nickeline (NiAs) (P63/mmc), (11-20) surface, 5.5 Å film by GGA-PBE → electron work function 4.83 eV
manganese nickel aluminum silicide MnNiAlSi (F-43m), (1 1 0)-oriented surface, 4.0 Å thin film by GGA-PBE → highest spin moment of any atom 3.023 μB
Cd5Se2Te3 (I-4m2), (1 0 0)-oriented surface, 6.7 Å thin film by PET-OMAD-S (machine-learned potential) → surface energy 0.30 J m⁻²
Heusler LiNi2Sn, (1 1 0)-oriented surface, 10.6 Å thin film by DFT-LDA → electron work function 4.37 eV
tantalum niobium nitride TaNb3N4 (P-6m2) by GGA-PBE → density of states within about 0.2 eV of the Fermi energy 0.192 states/eV per atom
strontium hafnium zirconium oxide Sr2HfZrO6 (I4/m), substitutional La on the Sr site, 1 in every 6 substituted by revPBE (remark: doubtful: it includes the strain energy of another functional's geometry) → ΔE_sub 0.91 eV
TiSiO4 (P2) by GGA-PBEsol → formation energy -2.95 eV atom⁻¹
magnesium zinc oxide Mg4ZnO5 (I4/mmm) by revPBE+D3(BJ) → CBM effective mass 0.35 m0